Simulation summary

β-Si3N4(0001) with 6.0 NH2 and 6.0 NH per nm², band of the Si-C stretch of CH3 bonded to Si (mixed with the symmetric Si-N stretch of NH bonded to two Si; one mode per cell) at the reacting site after the step N-H* + SiMe3Cl → N-SiMe3* + HCl, 1.5 nm² cell
functional: PBEsol
remark: such values missed their lab check in r2SCAN+rVV10; the product may have lower forms; less sure, as it couples to atoms that were held
ν̃_harm: 686 cm⁻¹

otherwise H-terminated Si(001)-2×1, band of the Si-B stretch of BH2 bonded to two Si (one mode per cell) at the reacting site after the step BH3(g) → BH2* + H* (at neighbouring atoms of two dimers in one row (bare Si and bare Si)), simulation cell of 2.4 nm²
functional: PBEsol
remark: the product may have lower forms
ν̃_harm: 718 cm⁻¹

Ge(100)-(2×1), with one OH and one H on each dimer, and every OH on the same side of the row, band of the Hf-N stretch of N bonded to two C and Hf (mixed with the rock of CH3 bonded to N; symmetric N-C stretch of CH3 bonded to N; 2 modes per cell) at the reacting site after the step O-H* + Hf(NMe2)4 → O-Hf(NMe2)3* + HNMe2, 1.3 nm² cell
functional: PBEsol
remark: another conformer than in r2SCAN+rVV10; the product may have lower forms
intensity-weighted band center in the harmonic approximation: 499 cm⁻¹

hydroxylated (101) face of α-cristobalite SiO2 with 4.9 OH nm⁻² present as single silanols, band of the Si-O stretch of OH bonded to Si and Zn (one mode per cell) at the reacting site after the step Zn-O-H* + Hf(NMe2)4 → Zn-O-Hf(NMe2)3* + HNMe2 (earlier: ZnMe2 binds at O-H and loses Me as CH4, then H2O replaces the grafted group's Me with OH, releasing CH4), simulation cell of 1.6 nm²
functional: PBEsol
remark: such values missed their lab check in r2SCAN+rVV10; the product may have lower forms
ν̃_harm: 827 cm⁻¹